Calculated properties

CoGe2Zr3 (Pnma) was studied in PET-OMat-S (machine-learned potential), where its volume per atom equals 18.5 A^3/atom.
Within HSE06+D3(BJ), a neutral S vacancy (next to 1 Nb and 2 Sn) in SnHfNb2S8 (P2/m) (24-atom cell, from the pure elements) (remark: doubtful: it includes the strain energy of another functional's geometry) is found to have a formation enthalpy of 1.63 eV.
AuPO4 (gold(III) phosphate) (C2/c) was studied in N12 (remark: doubtful: it relaxed to a cell whose proportions differ from the given one's by over 8%), where its E_form equals -1.34 eV atom⁻¹.
Within r2SCAN, B6V2W (P6/mmm) is found to have a volume per atom of 8.1 A^3/atom.
Within PBEsol, the (100) surface of MgTi2Pt2 (P4/mbm) (7.5 Å film) is found to have a surface energy per unit area of 2.34 J/m².
Ca3FeO (Pm-3m) was studied in r2SCAN, where its unit cell dimension a equals 4.810 Å, its volumetric mass density equals 2.866 g/cm3, its average nearest-neighbor distance equals 2.604 Å and its mean bond length at the Fe site for 12-fold coordination equals 3.401 Å.
Within r2SCAN, the point defect Ti_{Ta} (next to 5 Si, 2 Ta and 8 V) in NbSi6Ta3V6 (Amm2) (1 in 6) is found to have a density of states within about 0.4 eV of the Fermi energy of 0.612 states/eV per atom.
An atomically thin sheet of Br2S2Zr (C2/m) (3 layers) was studied in HSE06+D3, where its calculated min. direct gap equals 2.482 eV.
In experiments on undoped CdS (P63mc), the band gap is 2.4 eV (bulk). The point defect Se_{S} (site 3 of 3) in CdS (cadmium(II) sulfide) (R3m) (1 in 12) was studied in HSE06, where its calculated largest gap near E_F equals 2.081 eV and its calculated E_gap (HOMO-LUMO) equals 2.081 eV.
The (001) surface of Rh8Ni (I4/mmm) (7.5 Å film) was studied in HSE06, where its work function φ equals 5.21 eV.
Within BEEF-vdW, a (001)-oriented surface of Pd8Pt2Rh (C2/m) (11.8 Å film) (remark: doubtful: it includes the strain energy of another functional's geometry) is found to have a surface energy per unit area of 1.75 J/m².
The point defect Ag_{Cd} (next to 1 S and 3 Te) in Cd3STe2 (P3m1) (16.7% Ag) was studied in r2SCAN, where its calculated E_gap (HOMO-LUMO) equals 0.000 eV.